compound	symmetry	system	method	remark	surface formation energy [J m⁻²]
tetragonal In2SnSe	I-42d	(110) face, 9.0 Å film	SCAN	doubtful: it includes the strain energy of another functional's geometry	0.40
tetragonal Zr5RhZn4	P4/mmm	(110) face, 9.4 Å film	r2SCAN+SOC	doubtful: it includes the strain energy of another functional's geometry	1.78
CoPdNi2	I-4m2	(100) surface, 5.4 Å film	EAM (force field)	-	1.77
Na2TlPS4	I-42m	(100) surface, 10.6 Å film	SOGGA	doubtful: it includes the strain energy of another functional's geometry	0.27
monoclinic PtNi3Si4	P2_1/m	(010) face, 6.8 Å film	HSE06 hybrid DFT	doubtful: it includes the strain energy of another functional's geometry	1.67
rhombohedral HfTaCN	R-3m	(11-20) face, 6.3 Å film	r2SCAN meta-GGA	-	3.14
tetragonal Al2MoO6	P4_2/mnm	(100) face, 4.5 Å film	DFT (PBEsol)	-	1.09
SrMgPd	Pnma	(100) surface, 15.0 Å film	PET-MAD-S 1.6 (machine-learned potential)	-	0.89
monoclinic Au3GaSn	P2_1/m	(010) face, 8.4 Å film	HSE12s+SOC	doubtful: it includes the strain energy of another functional's geometry	0.74
Ba3SiI2	Fddd	(010) surface, 6.9 Å film	r2SCAN+rVV10+SOC	doubtful: it includes the strain energy of another functional's geometry	0.37
TiCrN	P4/nmm	(100) surface, 5.9 Å film	DFT (PBEsol)	-	3.32
tetragonal ordered In0.5Ga0.25Al0.25Te	I-42m	(100) face, 16.6 Å film	DFT (PBEsol)	-	0.21
Hf3NiGe2	Pnma	(100) surface, 5.3 Å film	HSE06 hybrid DFT	doubtful: it includes the strain energy of another functional's geometry	2.00
cubic SrPdSi	P2_13	(001) face, 13.0 Å film	r2SCAN meta-GGA	-	1.15
tetragonal TaCo4Al5	P4/mmm	(110) face, 8.0 Å film	PET-OMat-S (machine-learned potential)	-	2.04
tetragonal BaCo2B2	I4/mmm	(101) face, 13.7 Å film	DFT-LDA	doubtful: it includes the strain energy of another functional's geometry	1.88
orthorhombic cadmium germanium nitride (CdGeN2)	Pna2_1	(010) face, 13.7 Å film	r2SCAN+SOC	doubtful: it includes the strain energy of another functional's geometry	1.62
HNiOCl	R3m	(010) surface, 4.9 Å film	PBEsol+SOC	-	0.52
TiPdNiSn	F-43m	(110) surface, 11.0 Å film	WC	doubtful: it includes the strain energy of another functional's geometry	1.59
PuRh3	Pm-3m	(111) surface, 11.4 Å film	r2SCAN meta-GGA	-	1.87
MgAg2SiS4	I-42m	(100) surface, 13.7 Å film	r2SCAN meta-GGA	-	0.81
Nb4RhPt3	P4/mmm	(110) surface, 9.9 Å film	r2SCAN+SOC	doubtful: it includes the strain energy of another functional's geometry	2.55
Ta2WMo8	C2/m	(001) surface, 6.8 Å film	r2SCAN meta-GGA	-	3.53
CaWO4	I41/a	(101) surface, 14.2 Å film	MACE-MPA-0 (machine-learned potential)	-	0.64